Computed values

DFT (LDA) predicts that fluorite-type CoSi2 in Fm-3m (-3% uniaxial strain along [111], other dimensions held) has a density of electronic states g(E) within roughly 0.2 eV on either side of the Fermi level of 0.325 states/eV per atom, an avg. Fermi velocity vF of 7.637 10⁵ m/s, a ΔE vs. the undeformed cell of 12.51 meV/atom and a uniaxial tensile stress (negative in compression) of -11.04 GPa.